formula  symmetry  case  theory  remark  result
ThCr2Si2-type Pd2LaAs2  -  cadmium at the palladium position, 1 in 10  DFT (LDA)  -  density of electronic states g(E) within roughly 0.4 eV on either side of the Fermi level 0.396 states/eV per atom
MgCo2S4  Fd-3m  I substituting for S, 1 in 16  rSCAN  doubtful  total spin magnetic moment of the cell 0.998 Bohr magnetons